compound	method	remark	result
film of a-TiZnO3 on 4H-SiC	dielectric-dependent PBE0	a learned potential made the glass	theoretical insulator gap 4.879 eV
hexagonal WC(10-11)/orthorhombic Cu2ZnSiS4(010)	r2SCAN+rVV10	this method failed a lab check: work of separation	work of separation 1.84 J/m²